First-principles data

## perovskite LaScO3, (111) film at +2% biaxial strain, space group P21/c, pseudocubic axes a ≤ b ≤ c
PBEsol on r²SCAN+rVV10 geometries results
remark: not checked against measurements
avg. La Born effective charge (BEC, aa component): 4.32 e
mean Born effective charge Z*$_{bb}$ of La: 4.32 e
mean cc component of the Born effective charge tensor of La: 3.94 e
avg. Sc Born effective charge (BEC, aa component): 4.06 e
mean Born effective charge Z*$_{bb}$ of Sc: 4.06 e
mean cc component of the Born effective charge tensor of Sc: 4.02 e

## SrTiO$_{3}$ in the perovskite structure with 2 La and 2 Al substituting for Sr and Ti, respectively, per 8 f.u., one quasi-random cell, stress-free, space group Amm2, pseudocubic axes a ≤ b ≤ c
PBEsol on r²SCAN+rVV10 geometries results
remark: not checked against measurements
avg. La Born effective charge (BEC, aa component): 4.31 e
mean Born effective charge Z*$_{bb}$ of La: 4.12 e
mean cc component of the Born effective charge tensor of La: 4.12 e
avg. Sr Born effective charge (BEC, aa component): 2.54 e
mean Born effective charge Z*$_{bb}$ of Sr: 2.64 e
mean cc component of the Born effective charge tensor of Sr: 2.64 e

## CaTiO$_{3}$ in the perovskite structure with 2 La and 2 Ga substituting for Ca and Ti, respectively, per 8 f.u., one quasi-random supercell, stress: none, space group: Pm, pseudocubic axes: a ≤ b ≤ c
PBEsol on r²SCAN+rVV10 geometries results
remark: not checked against measurements
avg. La Born effective charge (BEC, aa component): 4.24 e
mean Born effective charge Z*$_{bb}$ of La: 4.23 e
mean cc component of the Born effective charge tensor of La: 3.89 e
avg. Ca Born effective charge (BEC, aa component): 2.44 e
mean Born effective charge Z*$_{bb}$ of Ca: 2.51 e
mean cc component of the Born effective charge tensor of Ca: 2.61 e

## perovskite modification of LaLuO$_{3}$, coherently strained (001) film, biaxial ε$_{∥}$ = -3%, P21/m symmetry, referred to pseudocubic axes with b ≥ a
PBEsol on r²SCAN+rVV10 geometries results
remark: not checked against measurements
avg. La Born effective charge (BEC, aa component): 4.27 e
mean Born effective charge Z*$_{bb}$ of La: 3.85 e
mean cc component of the Born effective charge tensor of La: 4.35 e
avg. Lu Born effective charge (BEC, aa component): 3.92 e
mean Born effective charge Z*$_{bb}$ of Lu: 3.81 e
mean cc component of the Born effective charge tensor of Lu: 3.81 e